First-principles data

[r²SCAN+D4] GaBNP (P3m1, No. 156): computed smallest valence-to-conduction band gap at the same k-point = 0.718 eV
[HISS] Pb2Sn2SeTe3 (C2/m), (010) surface, 8.9 Å film: computed smallest valence-to-conduction band gap at the same k-point = 1.204 eV
[HSEsol] AgAlSe2 (silver aluminium diselenide) (P4_2/m, No. 84), (101)-oriented surface, film thickness 12.9 Å: computed smallest valence-to-conduction band gap at the same k-point = 3.492 eV [lab value: bulk AgAlSe2 (chalcopyrite, I-42d): band gap 2.55 eV]
[WC] SrSiV2O8 (P-3, No. 147): computed smallest valence-to-conduction band gap at the same k-point = 2.944 eV
[DFT-r2SCAN] CdZn4SeTe4(11-20) surface (R3m, No. 160), film thickness 4.3 Å: computed smallest valence-to-conduction band gap at the same k-point = 2.727 eV
[DFT-HSE06] GaAlPAs(11-20) surface (P3m1, No. 156), film thickness 7.8 Å: computed smallest valence-to-conduction band gap at the same k-point = 2.488 eV
[HLE17] CdO (cadmium monoxide), (101)-oriented slab, around 10 Å in thickness: computed smallest valence-to-conduction band gap at the same k-point = 1.868 eV
[DFT-HSE06] InAl2AsSb2(010) surface (Imm2, No. 44), film thickness 12.9 Å: computed smallest valence-to-conduction band gap at the same k-point = 1.726 eV
[DFT-PBEsol] Ag2CdSiS3Te (Cm, No. 8): computed smallest valence-to-conduction band gap at the same k-point = 0.687 eV
[DFT-r2SCAN] B3P2As(11-20) surface (P3m1, No. 156), film thickness 6.5 Å: computed smallest valence-to-conduction band gap at the same k-point = 0.977 eV
[HISS+SOC] double perovskite Ca2ScSbO6(010) surface, film thickness 11.3 Å: computed smallest valence-to-conduction band gap at the same k-point = 4.793 eV
[EV93] MgPb2S2Se (P3m1, No. 156): computed smallest valence-to-conduction band gap at the same k-point = 1.238 eV
[rVV10] SnPt3S4Se4 (Cm): computed smallest valence-to-conduction band gap at the same k-point = 0.449 eV
[DFT-PBEsol] ScSeS(010) surface (P-1, No. 2), film thickness 9.6 Å: computed smallest valence-to-conduction band gap at the same k-point = 1.557 eV
[HSE03] SiAsS (P-1), sheet, 2 layers: computed smallest valence-to-conduction band gap at the same k-point = 2.648 eV
[DFT-PBEsol] Ba2MgP2 (Cmc21), (100) surface, 8.9 Å film: computed smallest valence-to-conduction band gap at the same k-point = 0.725 eV
[optPBE-vdW] In2Te3 (C2/m): computed smallest valence-to-conduction band gap at the same k-point = 0.767 eV [lab value: In2Te3 (F-43m): smallest direct gap 1.14 eV (298 K)]
[HSE12s] GaAl2As2Sb(010) surface (Imm2, No. 44), film thickness 12.4 Å: computed smallest valence-to-conduction band gap at the same k-point = 1.778 eV
[HISS] RbHgF2Br(110) surface (P2_1/m, No. 11), film thickness 15.6 Å: computed smallest valence-to-conduction band gap at the same k-point = 4.520 eV
[DFT-HSE06] RhAsTe(001) surface (P2_13, No. 198), film thickness 12.3 Å: computed smallest valence-to-conduction band gap at the same k-point = 0.627 eV
[r²SCAN+rVV10] Tl2ZrBr6 (R-3): computed smallest valence-to-conduction band gap at the same k-point = 2.919 eV
[BEEF-vdW] CuBSSe (Cc), (010) surface, 3.6 Å film: computed smallest valence-to-conduction band gap at the same k-point = 1.782 eV
[DFT-HSE06] CsGaBiH(11-20) surface (P3m1, No. 156), film thickness 11.3 Å: computed smallest valence-to-conduction band gap at the same k-point = 1.721 eV
[HSE12] CuIn2AsTe2(100) surface (I-4m2, No. 119), film thickness 4.4 Å: computed smallest valence-to-conduction band gap at the same k-point = 1.472 eV
[HISS] Rb2PtAs2(100) surface (Cmcm, No. 63), film thickness 6.6 Å: computed smallest valence-to-conduction band gap at the same k-point = 1.308 eV
[MS0] TaN (I41md), (110) surface, 17.4 Å film: computed smallest valence-to-conduction band gap at the same k-point = 0.701 eV
[GAM] Pb5SSe2Te2 (I4mm), (010) surface, 9.3 Å film: computed smallest valence-to-conduction band gap at the same k-point = 0.808 eV
[DFT-HSE06] SrSn2Se3 (P-3m1, No. 164): computed smallest valence-to-conduction band gap at the same k-point = 0.757 eV, hole effective mass (harmonic mean over directions) = 0.208 mₑ
[DFT-HSE06] RbTl2F7 (Cmmm), (100) surface, 6.9 Å film: computed smallest valence-to-conduction band gap at the same k-point = 4.528 eV
[BEEF-vdW] Hg2Zn3Se2Te3(11-20) surface (R3m, No. 160), film thickness 8.6 Å: computed smallest valence-to-conduction band gap at the same k-point = 1.063 eV
[DFT-HSE06] Ge5SSe3Te (R3m), (11-20) surface, 5.9 Å film: computed smallest valence-to-conduction band gap at the same k-point = 1.380 eV
[r²SCAN+D3(BJ)] LaZnPO(101) surface (P4/nmm, No. 129), film thickness 3.6 Å: computed smallest valence-to-conduction band gap at the same k-point = 2.130 eV [lab value: bulk LaZnPO (P4/nmm): band gap 1.5 eV (approximate)]